DFT results

HSE06 on r2SCAN geometries gives an O atom (bonded to 2 In, 1 Ga and 1 Zn; 3.00 Å from the defect) at interstitial H (charge -1; as H on metal; nearest metals Zn at 1.8 Å, In at 2.0 Å, In at 2.1 Å, Zn at 3.2 Å and In at 3.3 Å) in amorphous In-Ga-Zn-O (In:Ga:Zn = 10:1:1) (remark: such values missed their lab check; a learned potential made the glass; usually not the lowest form at this charge; the sign means little, as η is near 1) a ¹⁷O C_Q of 2.72 MHz.
LAK on r2SCAN geometries gives an O atom (bonded to 1 In and 2 Ga; 3.64 Å from the defect) (the higher in coupling of 2 such) at interstitial H (charge -1; as a hydroxyl; nearest metals Ga at 2.5 Å, Ga at 2.6 Å, Zn at 2.6 Å, In at 2.8 Å and Ga at 2.8 Å) in amorphous In-Ga-Zn-O (In:Ga:Zn = 1:2:1) (remark: such values missed their lab check; a learned potential made the glass; it may ionize in a larger cell; metals trap two of the electrons, and in HSE06 such forms are almost never as stable as charge +1) a ¹⁷O C_Q of 4.96 MHz.
LAK on r2SCAN geometries gives an O atom (bonded to 3 In and 1 Zn at 2.08 to 2.13 Å) in amorphous-phase InGaZnO₄ (melt-quench model no. 6, without defects) (remark: such values missed their lab check; a learned potential made the glass) a ¹⁷O C_Q of 1.75 MHz.
DFT (r2SCAN) predicts that an O atom (bonded to 1 In, 1 Ga and 1 Zn at 1.81 to 2.17 Å) in amorphous In-Ga-Zn-O (In:Ga:Zn = 1:3:2) (melt-quench model no. 1, without defects) (remark: such values missed their lab check; a learned potential made the glass) has a ¹⁷O C_Q of 4.86 MHz and an EFG asymmetry parameter η of 0.29.
HSE06 on r2SCAN geometries gives an O atom (bonded to 1 In, 2 Ga and 1 Zn; 2.63 Å from the defect) at interstitial H (charge -1; as H on metal; nearest metals Zn at 1.7 Å, Ga at 1.8 Å, In at 2.6 Å, Ga at 3.2 Å and Zn at 3.2 Å) in amorphous In-Ga-Zn oxide (In:Ga:Zn = 3:1:2) (remark: such values missed their lab check; a learned potential made the glass; usually not the lowest form at this charge; the sign means little, as η is near 1) a ¹⁷O C_Q of 3.24 MHz.
HSE06 on r2SCAN geometries predicts that an O atom (bonded to 3 In and 1 Zn at 1.94 to 2.24 Å) in amorphous indium-zinc oxide (2:1 In:Zn) (melt-quench model no. 2, without defects) (remark: such values missed their lab check; a learned potential made the glass) has a ¹⁷O C_Q of -1.77 MHz.
HSE06 on r2SCAN geometries gives an O atom (bonded to 4 In; 3.97 Å from the defect) at interstitial H (charge -1; as a hydroxyl; nearest metals In at 2.6 Å, In at 2.7 Å, In at 2.8 Å, In at 2.9 Å and In at 3.1 Å) in amorphous indium-gallium oxide (3:1 In:Ga) (remark: such values missed their lab check; a learned potential made the glass; it may ionize in a larger cell; metals trap two of the electrons, and in HSE06 such forms are almost never as stable as charge +1) a ¹⁷O C_Q of -2.06 MHz.
HSE06 on r2SCAN geometries predicts that an O atom (bonded to 1 In and 2 Ga; 2.71 Å from the defect) at an O vacancy holding two H (charge 0; as two H on metals; the missing O was bonded to 1 In and 3 Ga; nearest metals Ga at 2.1 Å, Ga at 2.1 Å, In at 2.3 Å, Ga at 2.8 Å and In at 3.5 Å) in amorphous indium-gallium oxide (1:5 In:Ga) (remark: such values missed their lab check; a learned potential made the glass) has a ¹⁷O C_Q of 6.22 MHz.